First-principles data

## ErIrPtSi2 [P4/nmm]
DFT (PBE) results
mass density: 11.91 g cm⁻³
density of states at the Fermi level: 0.52 per eV per atom

## VZn2N3 [Cmc21]
r²SCAN+rVV10 results
mass density: 5.45 g cm⁻³
energy above the lowest-energy combination of other phases: -113 meV atom⁻¹
crystal binding energy relative to isolated atoms: 4.42 eV/atom

## LuAuSe2 [R-3m]
r²SCAN+rVV10 results
mass density: 7.85 g cm⁻³
crystal binding energy relative to isolated atoms: 4.66 eV/atom

## CuRuCeP2 [P4/nmm]
r2SCAN meta-GGA results
mass density: 7.27 g cm⁻³
crystal binding energy relative to isolated atoms: 5.16 eV/atom
density of states at the Fermi level: 0.27 per eV per atom

## CoFeB4 [P21/m]
DFT (PBE) results
mass density: 6.04 g cm⁻³
energy above the lowest-energy combination of other phases: 84 meV atom⁻¹
crystal binding energy relative to isolated atoms: 6.02 eV/atom
density of states at the Fermi level: 0.50 per eV per atom

## La2RbBr4Cl [I4/mcm]
r2SCAN meta-GGA results
mass density: 4.69 g cm⁻³
energy above the lowest-energy combination of other phases: 43 meV atom⁻¹
crystal binding energy relative to isolated atoms: 4.01 eV/atom

## Ba2BC3N3 [Imm2]
r2SCAN meta-GGA results
mass density: 3.40 g cm⁻³
energy above the lowest-energy combination of other phases: 440 meV atom⁻¹
crystal binding energy relative to isolated atoms: 5.66 eV/atom

## LaSbF8 [Cccm]
r2SCAN meta-GGA results
mass density: 3.85 g cm⁻³
energy above the lowest-energy combination of other phases: 18 meV atom⁻¹
crystal binding energy relative to isolated atoms: 4.59 eV/atom

## BeK2SiS4 [C2]
r2SCAN meta-GGA results
mass density: 2.07 g cm⁻³
energy above the lowest-energy combination of other phases: 12 meV atom⁻¹
crystal binding energy relative to isolated atoms: 4.01 eV/atom

## ZnBaAs [I-4m2]
r2SCAN meta-GGA results
mass density: 5.49 g cm⁻³
energy above the lowest-energy combination of other phases: 173 meV atom⁻¹
crystal binding energy relative to isolated atoms: 2.94 eV/atom
density of states at the Fermi level: 0.20 per eV per atom

## K4PbO4 [P-1]
r2SCAN meta-GGA results
mass density: 3.79 g cm⁻³
energy above the lowest-energy combination of other phases: -62 meV atom⁻¹
crystal binding energy relative to isolated atoms: 3.36 eV/atom

## Cs2CdS2 [Ibam]
r2SCAN meta-GGA results
mass density: 4.16 g cm⁻³
crystal binding energy relative to isolated atoms: 2.87 eV/atom

## SrMgGeF6 [Pmn21]
r²SCAN+rVV10 results
mass density: 3.94 g cm⁻³
energy above the lowest-energy combination of other phases: 72 meV atom⁻¹
crystal binding energy relative to isolated atoms: 4.90 eV/atom

## Al3LiP2S2 [P-4m2]
r2SCAN meta-GGA results
mass density: 2.20 g cm⁻³
energy above the lowest-energy combination of other phases: 22 meV atom⁻¹
crystal binding energy relative to isolated atoms: 4.22 eV/atom

## Ta2MgH4 [C2/m]
r2SCAN meta-GGA results
mass density: 9.97 g cm⁻³
crystal binding energy relative to isolated atoms: 4.07 eV/atom
density of states at the Fermi level: 0.146 per eV per atom

## VCr2F6 [C2]
r²SCAN+U results
mass density: 3.93 g cm⁻³
energy above the lowest-energy combination of other phases: 61 meV atom⁻¹

## Mn2LaB2 [I4/mmm]
DFT (PBE) results
mass density: 6.24 g cm⁻³
crystal binding energy relative to isolated atoms: 5.17 eV/atom
density of states at the Fermi level: 0.42 per eV per atom

## niobium oxide triiodide [C2]
r²SCAN+rVV10 results
mass density: 5.19 g cm⁻³
energy above the lowest-energy combination of other phases: 1 meV atom⁻¹
crystal binding energy relative to isolated atoms: 4.00 eV/atom

## Mn5Se4Br2 [C2]
r²SCAN+rVV10 results
mass density: 4.49 g cm⁻³
energy above the lowest-energy combination of other phases: 108 meV atom⁻¹
crystal binding energy relative to isolated atoms: 3.73 eV/atom

## MnTl2GeTe4 [I-42m]
DFT (PBE) results
mass density: 6.70 g cm⁻³
energy above the lowest-energy combination of other phases: 35 meV atom⁻¹
crystal binding energy relative to isolated atoms: 2.85 eV/atom

## Be2BaP2 [I4/mmm]
DFT (PBE) results
mass density: 4.00 g cm⁻³
energy above the lowest-energy combination of other phases: -178 meV atom⁻¹
crystal binding energy relative to isolated atoms: 4.00 eV/atom

## Ni4BeB [P4/mcc]
r2SCAN meta-GGA results
mass density: 7.91 g cm⁻³
energy above the lowest-energy combination of other phases: 46 meV atom⁻¹
crystal binding energy relative to isolated atoms: 5.04 eV/atom
density of states at the Fermi level: 0.57 per eV per atom

## La2I [P63/mmc], no spin
r²SCAN+rVV10 results
mass density: 6.03 g cm⁻³
crystal binding energy relative to isolated atoms: 4.06 eV/atom
density of states at the Fermi level: 1.985 per eV per atom

## PtMnTi [Pnma]
r2SCAN meta-GGA results
mass density: 10.79 g cm⁻³
energy above the lowest-energy combination of other phases: 47 meV atom⁻¹
crystal binding energy relative to isolated atoms: 5.19 eV/atom
density of states at the Fermi level: 0.63 per eV per atom

## In5Ni3Rb2Cs2 [P-3m1]
r2SCAN meta-GGA results
mass density: 3.66 g cm⁻³
energy above the lowest-energy combination of other phases: 15 meV atom⁻¹
crystal binding energy relative to isolated atoms: 2.59 eV/atom
density of states at the Fermi level: 0.46 per eV per atom

## TlZnCl4 [P-3]
r2SCAN meta-GGA results
mass density: 4.30 g cm⁻³
energy above the lowest-energy combination of other phases: 33 meV atom⁻¹
crystal binding energy relative to isolated atoms: 2.60 eV/atom

## TaK3Te4 [R3c]
DFT (PBE) results
mass density: 4.11 g cm⁻³
crystal binding energy relative to isolated atoms: 3.34 eV/atom

## FeTiO3 [P1]
r²SCAN+U results
mass density: 4.76 g cm⁻³
energy above the lowest-energy combination of other phases: 62 meV atom⁻¹
lab value: FeTiO3 (R-3): density 4.72 g/cm³

## Co2Sr2O5 [Pmmm]
r2SCAN meta-GGA results
mass density: 5.47 g cm⁻³
crystal binding energy relative to isolated atoms: 5.09 eV/atom

## BiCe4O4Cl [Cmmm]
r²SCAN+rVV10 results
mass density: 6.94 g cm⁻³
energy above the lowest-energy combination of other phases: 14 meV atom⁻¹
crystal binding energy relative to isolated atoms: 6.37 eV/atom

## Cu7Na3S7 [R3m]
r2SCAN meta-GGA results
mass density: 4.19 g cm⁻³
energy above the lowest-energy combination of other phases: 22 meV atom⁻¹
crystal binding energy relative to isolated atoms: 3.59 eV/atom
density of states at the Fermi level: 0.60 per eV per atom

## Sc5Rh2In4 [Pbam]
r2SCAN meta-GGA results
mass density: 6.56 g cm⁻³
energy above the lowest-energy combination of other phases: -5 meV atom⁻¹
crystal binding energy relative to isolated atoms: 4.46 eV/atom
density of states at the Fermi level: 0.46 per eV per atom